Calculated properties

crystal; space group; functional; remark; magnetic moment [μB per atom]
SbTe; No. 6; r2SCAN+rVV10; -; 0.00
YPdPt2; P4/mmm; DFT (LDA); -; 0.00
Be₂Ac₂O₅; No. 15; DFT (r2SCAN); -; 0.00
HfBeN₂; No. 156; DFT (r2SCAN); -; 0.00
SrLi₂C₃; No. 139; DFT (r2SCAN); -; 0.00
Li14UZr6N14; P-3; DFT (r2SCAN); the magnetic order is undecided; 0.00
Pd₅Fe₄Lu₆; No. 65; DFT (r2SCAN); the magnetic order is undecided; 0.00
chalcopyrite BeGeP₂; -; r2SCAN+rVV10; -; 0.00
Ba4Sr(O2)5; I4/m; DFT (r2SCAN); -; 0.00
Sn₉AgIrK₄; No. 42; r2SCAN+rVV10; -; 0.00
RhPt2Cu; R-3m; DFT (r2SCAN); -; 0.00
Cs₃SiF₇; No. 127; DFT (r2SCAN); -; 0.00
GaHoO₃; No. 206; DFT (r2SCAN); 4f moments left out; 0.00
Ni16Ge15Bi; Pm; DFT (r2SCAN); -; 0.00
Cd₁₅PbGe₁₆N₃₂; No. 1; r2SCANh; -; 0.00
Pd₆Mn₂B; No. 225; DFT (r2SCAN); -; 1.04
MnRe₇B₁₆; No. 51; DFT (r2SCAN); the magnetic order is undecided; 0.00
ScNa₃F₆; No. 148; r2SCAN+rVV10; -; 0.00
Bi₁₀As₁₄O₃₅; No. 1; DFT (r2SCAN); -; 0.00
Ni₂GeP; No. 61; DFT (r2SCAN); -; 0.00
SrPdBN; P4/nmm; DFT (r2SCAN); -; 0.00
CuBO₂; No. 70; DFT (r2SCAN); -; 0.00
CoZrSi; No. 62; DFT (r2SCAN); the magnetic order is undecided; 0.27
epsilon-Ti₂N; No. 136; DFT (r2SCAN); -; 0.00
In₃Ba₉O₂; No. 164; DFT (r2SCAN); the magnetic order is undecided; 0.16
Cu₁₅Sb₄SiTe₂₀; No. 82; DFT (r2SCAN); -; 0.00
Bi₇InPd₄; No. 215; DFT (r2SCAN); -; 0.00
MgHgSeS; R3m; DFT (r2SCAN); -; 0.00
CuSrP; No. 194; r2SCAN+rVV10; -; 0.00
Ac4CdP4Te; P3m1; DFT (r2SCAN); -; 0.00
W₂Cs₆O₉; No. 225; r2SCANh; -; 0.00
Os₂Si₃; No. 60; DFT (r2SCAN); -; 0.00